r²SCAN+rVV10 predicts that O9 Sn1 Sr3 Zr2 (space group Cmmm) (pressurized to 12 GPa) has a calculated bandgap energy of 4.6 eV.